{"formula": "rocksalt gallium mononitride", "sg": "Fm-3m, No. 225", "lab value": "GaN (wurtzite, P63mc): Debye temperature 600 K", "xc": "GFN1-xTB (tight binding)", "Debye temperature from elastic wave velocities [K]": 485.2}
{"formula": "Hf4Zr3C3N4", "sg": "I4mm", "case": "-2% uniaxial strain along [100]", "xc": "GGA-PBE", "atomic volume [A^3/atom]": 12.1}
{"formula": "CaZrPt4", "sg": "F-43m, No. 216", "xc": "rSCAN", "N(E) within ~0.2 eV of EF [states/eV per atom]": 0.478}
{"formula": "In3P2As", "sg": "I-4m2, No. 119", "xc": "GGA-PBE", "mass density [g/cm^3]": 4.884, "average nearest-neighbor distance [angstrom]": 2.597}
{"formula": "HfTi2N3", "sg": "C2/m", "case": "C2/m order", "xc": "GGA-PBEsol", "N(E) within ~0.4 eV of EF [states/eV per atom]": 0.412}
{"formula": "MnNbO4", "sg": "Cmmm", "xc": "MACE-MPA-0 (machine-learned potential)", "remark": "not the ground state", "atomic volume [A^3/atom]": 11.9}
{"formula": "VAlO3", "sg": "R32, No. 155", "case": "+1.5% equibiaxial strain in (0001), other strain components zero", "xc": "GGA-PBEsol", "remark": "doubtful: the average over energy may be far from the value at the Fermi level itself, and can even change the other way", "N(E) within ~0.2 eV of EF [states/eV per atom]": 0.503}
{"formula": "Ga2AlP2As", "sg": "P3m1, No. 156", "xc": "GGA-PBEsol", "calculated VBM–CBM gap [eV]": 1.38}